First-principles data

[r2SCAN+SOC] Hf4ScTi (Amm2, No. 38): enthalpy of formation = 0.01 eV per atom
[r2SCAN meta-GGA] Rb2YScSe2S2 (P2/m): enthalpy of formation = -2.02 eV per atom
[HSE06+D3(BJ)] Al4Ga4Se7Te (P3m1, No. 156): enthalpy of formation = -0.68 eV per atom
[MACE-MPA-0 (machine-learned potential)] BiCl6HgRb (P312, No. 149): enthalpy of formation = -1.24 eV per atom
[r2SCAN meta-GGA] O4Zn2Zr (Imma, No. 74): enthalpy of formation = -2.43 eV per atom
[DFT-LDA] Al4As5P3Sr6 (P1, No. 1) (remark: doubtful: it includes the strain energy of another functional's geometry): enthalpy of formation = -1.01 eV per atom
[r2SCAN meta-GGA] Nb3AlCN (P-3m1): enthalpy of formation = -0.77 eV per atom
[DFT (PBEsol)] manganese aluminum germanide (MnAlGe) (I4mm, No. 107): enthalpy of formation = -0.25 eV per atom
[HSE06 hybrid DFT] AlGa3N2P2 (P3m1, No. 156): enthalpy of formation = -0.38 eV per atom
[r2SCAN+SOC] Ba2Zn2BiSbF2 (P4mm): enthalpy of formation = -1.94 eV per atom
[PBEsol+D3] AgCl4H2Rb (I222, No. 23): enthalpy of formation = -0.98 eV per atom
[r2SCAN meta-GGA] GaAl2BN4 (R3m): enthalpy of formation = -1.04 eV per atom